First-principles data

Within HSE06@PBE, CsRbPb₂Sn₂O₇ in P3 is found to have a calculated largest spacing between adjacent energy levels near the Fermi level of 4.000 eV and a calculated ε(lowest unoccupied) − ε(highest occupied) of 4.000 eV.